Computed values

[DFT (PBEsol)] Cu9ZnGa2 [P4/mmm, #123], neutral Zn-on-Cu antisite (Zn_Cu) (site 3 of 4), relative to the pure elements, supercell of 48 atoms: formation enthalpy = 0.12 eV
[MACE-MPA-0 (machine-learned potential)] CsAuCdSe2 [C2/m, #12], neutral Au-site vacancy (V_Au), relative to the pure elements, supercell of 30 atoms: formation enthalpy = 0.34 eV
[rVV10] Ga8Se3S5 [P3m1, #156], neutral Se-site vacancy (V_Se) (site 2 of 3), relative to the pure elements, supercell of 48 atoms: formation enthalpy = 2.28 eV
[SevenNet-l3i5 (machine-learned potential)] Cd6S5Se [Cm, #8], neutral Cd-site vacancy (V_Cd) (site 3 of 6), relative to the pure elements, supercell of 36 atoms: formation enthalpy = 2.88 eV
[DFT-LDA] Ga7AlP8 [Pm, #6], neutral P-site vacancy (V_P) (site 3 of 6), relative to the pure elements, supercell of 32 atoms (remark: doubtful: it includes the strain energy of another functional's geometry): formation enthalpy = 3.77 eV
[DFT (PBEsol)] ZrNbAl4 [F-43m, #216], neutral Nb-site vacancy (V_Nb), relative to the pure elements, supercell of 24 atoms: formation enthalpy = 2.80 eV
[optB88-vdW] NbPdGe [P-62m, #189], neutral Ge-on-Pd antisite (Ge_Pd), relative to the pure elements, supercell of 27 atoms (remark: doubtful: it includes the strain energy of another functional's geometry): formation enthalpy = 1.56 eV
[DFT (PBEsol)] Ti4AlSiN2 [P-6m2, #187], neutral Al-site vacancy (V_Al), relative to the pure elements, supercell of 32 atoms: formation enthalpy = 3.31 eV
[HSE06 hybrid DFT] PdAu6 [P4/mmm, #123], neutral Pd self-interstitial (Pd_i), supercell size: 28 atoms, chemical potential limit: Au-rich (remark: doubtful: it includes the strain energy of another functional's geometry): formation enthalpy = -0.83 eV
[r2SCAN+rVV10] Mo3VSe3Te5 [P3m1], neutral Se vacancy (site 1 of 3), 36-atom cell, from the pure elements (remark: doubtful: it includes the strain energy of another functional's geometry): formation enthalpy = 0.94 eV
[DFT (PBEsol)] Pd14InSb [P4/mmm, #123], neutral Pd-site vacancy (V_Pd) (site 4 of 5), relative to the pure elements, supercell of 32 atoms: formation enthalpy = 1.72 eV
[HSE06 hybrid DFT] HfTa2Nb3N6 [P-6m2, #187], neutral N self-interstitial (N_i), relative to the pure elements, supercell of 48 atoms (remark: doubtful: it includes the strain energy of another functional's geometry): formation enthalpy = 4.45 eV
[HSE06 hybrid DFT] Pd5CdP [P4/mmm, #123], neutral Cd-site vacancy (V_Cd), relative to the pure elements, supercell of 28 atoms (remark: doubtful: it includes the strain energy of another functional's geometry): formation enthalpy = 2.99 eV
[AM05] MgTiNb2O8 [C2, #5], neutral Nb-site vacancy (V_Nb) (4-fold site), relative to the pure elements, supercell of 24 atoms (remark: doubtful: it includes the strain energy of another functional's geometry): formation enthalpy = 15.50 eV
[r2SCAN meta-GGA] Hf6O [R-3, #148], neutral interstitial H (H_i), supercell size: 28 atoms, chemical potential limit: O-rich: formation enthalpy = -0.26 eV
[PET-MAD-S 1.6 (machine-learned potential)] Ge4Si [C2/m, #12], neutral Ge-on-Si antisite (Ge_Si), supercell size: 30 atoms, chemical potential limit: Si-rich: formation enthalpy = 0.00 eV
[SCAN+rVV10] Hf4ZrSe5Te5 [P3m1, #156], neutral Hf-site vacancy (V_Hf) (site 2 of 4), relative to the pure elements, supercell of 45 atoms (remark: doubtful: it includes the strain energy of another functional's geometry): formation enthalpy = 4.57 eV
[DFT (PBEsol)] YZnIn6 [P4/mmm, #123], neutral Zn-on-Y antisite (Zn_Y), relative to the pure elements, supercell of 32 atoms: formation enthalpy = 2.31 eV
[BEEF-vdW] Sc3In2AlN6 [P2/m, #10], neutral In-site vacancy (V_In), relative to the pure elements, supercell of 24 atoms (remark: doubtful: it includes the strain energy of another functional's geometry): formation enthalpy = 3.50 eV
[DFT (PBEsol)] ScHfN [P3m1, #156], neutral Hf-site vacancy (V_Hf), relative to the pure elements, supercell of 27 atoms: formation enthalpy = 3.53 eV
[DFT (PBEsol)] CaScHf2N4 [Imma, #74], neutral Hf-site vacancy (V_Hf) (site 2 of 2), relative to the pure elements, supercell of 32 atoms: formation enthalpy = 7.71 eV
[r2SCAN+rVV10] Fe5Pt6Ni [Cmmm], neutral Fe-on-Pt antisite (next to 6 Fe, 2 Ni and 4 Pt), 36-atom cell, from the pure elements (remark: doubtful: it includes the strain energy of another functional's geometry): formation enthalpy = 0.70 eV
[r2SCAN meta-GGA] In3Al5P6Sb2 [Cm], neutral Al vacancy (site 5 of 5), 48-atom cell, from the pure elements: formation enthalpy = 4.74 eV
[HSE06 hybrid DFT] SrLaAg2Ge2 [P-3m1], neutral H interstitial, 24-atom cell, from the pure elements (remark: doubtful: it includes the strain energy of another functional's geometry): formation enthalpy = -0.35 eV
[r2SCAN meta-GGA] Al3B3P4As2 [Cm, #8], neutral Al-site vacancy (V_Al) (site 1 of 3), relative to the pure elements, supercell of 48 atoms: formation enthalpy = 2.37 eV
[DFT (PBEsol)] RhCu7 [Fm-3m, #225], neutral interstitial N (N_i), supercell size: 32 atoms, chemical potential limit: Rh-rich: formation enthalpy = 1.42 eV
[AM05] RbAuCdS2 [Pcca, #54], neutral S-site vacancy (V_S), relative to the pure elements, supercell of 40 atoms (remark: doubtful: it includes the strain energy of another functional's geometry): formation enthalpy = 2.11 eV
[r2SCAN+D3(BJ)] Ba4P2S [I4_1/amd, #141], neutral interstitial F (F_i), relative to the pure elements, supercell of 28 atoms: formation enthalpy = -4.14 eV
[r2SCAN+rVV10] WMo2VSe8 [Pmm2, #25], neutral interstitial H (H_i), relative to the pure elements, supercell of 24 atoms: formation enthalpy = -0.17 eV
[HSE06 hybrid DFT] YSc7 [Fm-3m, #225], neutral interstitial O (O_i), supercell size: 32 atoms, chemical potential limit: Y-rich (remark: doubtful: it includes the strain energy of another functional's geometry): formation enthalpy = -6.22 eV
[r2SCAN+SOC] MgSc4Ir2Cu [R-3m], neutral Ir-on-Sc antisite (next to 1 Cu, 4 Ir, 3 Mg and 6 Sc), 32-atom cell, from the pure elements (remark: doubtful: it includes the strain energy of another functional's geometry): formation enthalpy = 0.62 eV
[rVV10] CaBiBS4 [P-1, #2], neutral Ca self-interstitial (Ca_i), relative to the pure elements, supercell of 28 atoms: formation enthalpy = -1.56 eV